First-principles data

compound & space group & system & functional & volume per atom [Å³/atom] \\
\hline
trigonal InGaAs$_{2}$ & P3m1, trigonal & +1.5% (11-20) biaxial strain & GGA-PBE & 27.2 \\